compound, space group, functional, result
monoclinic Au₄CuPd, #12, r²SCAN, partial DOS of Pd 4d states at E_F per eV and Pd atom 0.28; partial DOS of Cu 3d states at E_F per eV and Cu atom 0.093; partial DOS of Au 5d states at E_F per eV and Au atom 0.082
rhombohedral Mo₇V, #166, r²SCAN, partial DOS of V 3d states at E_F per eV and V atom 0.63; partial DOS of Mo 4d states at E_F per eV and Mo atom 0.38
tetragonal Al₂NiCr, #123, r²SCAN, partial DOS of Cr 3d states at E_F per eV and Cr atom 0.77; partial DOS of Ni 3d states at E_F per eV and Ni atom 0.42; partial DOS of Al 3p states at E_F per eV and Al atom 0.16
orthorhombic Zn₉Ru₂Y₃, #71, r²SCAN, partial DOS of Y 4d states at E_F per eV and Y atom 1.12; partial DOS of Ru 4d states at E_F per eV and Ru atom 0.93; partial DOS of Zn 3d states at E_F per eV and Zn atom 0.016
tetragonal InPt₂SrSi, #129, r²SCAN, partial DOS of Sr 4d states at E_F per eV and Sr atom 0.47; partial DOS of Pt 5d states at E_F per eV and Pt atom 0.30; partial DOS of In 5s states at E_F per eV and In atom 0.051; partial DOS of In 5p states at E_F per eV and In atom 0.63; partial DOS of Si 3p states at E_F per eV and Si atom 0.43
hexagonal GaAgLa, #187, r²SCAN, partial DOS of La 5d states at E_F per eV and La atom 0.74; partial DOS of La 4f states at E_F per eV and La atom 0.067; partial DOS of Ag 4d states at E_F per eV and Ag atom 0.035; partial DOS of Ga 4s states at E_F per eV and Ga atom 0.015; partial DOS of Ga 4p states at E_F per eV and Ga atom 0.26
hexagonal VTa₃S₆, #182, r²SCAN, partial DOS of Ta 5d states at E_F per eV and Ta atom 0.061; partial DOS of V 3d states at E_F per eV and V atom 0.26; partial DOS of S 3p states at E_F per eV and S atom 0.019
ErPt2Si2, I4/mmm, r²SCAN, partial DOS of Er 5d states at E_F per eV and Er atom 0.62; partial DOS of Pt 5d states at E_F per eV and Pt atom 0.50; partial DOS of Si 3p states at E_F per eV and Si atom 0.33
TiVB4, Immm, r²SCAN, partial DOS of Ti 3d states at E_F per eV and Ti atom 0.43; partial DOS of V 3d states at E_F per eV and V atom 1.05; partial DOS of B 2p states at E_F per eV and B atom 0.057
CrMn6P4, P-6m2, r²SCAN, partial DOS of Cr 3d states at E_F per eV and Cr atom 0.26; partial DOS of Mn 3d states at E_F per eV and Mn atom 0.46; partial DOS of P 3p states at E_F per eV and P atom 0.11
monoclinic Pt₂Ni₅Fe₂, #12, r²SCAN, partial DOS of Fe 3d states at E_F per eV and Fe atom 0.63; partial DOS of Ni 3d states at E_F per eV and Ni atom 0.77; partial DOS of Pt 5d states at E_F per eV and Pt atom 0.36
orthorhombic Ga₂Ir₂La₃, #57, r²SCAN, partial DOS of La 5d states at E_F per eV and La atom 0.52; partial DOS of La 4f states at E_F per eV and La atom 0.075; partial DOS of Ir 5d states at E_F per eV and Ir atom 0.25; partial DOS of Ga 4s states at E_F per eV and Ga atom 0.024; partial DOS of Ga 4p states at E_F per eV and Ga atom 0.45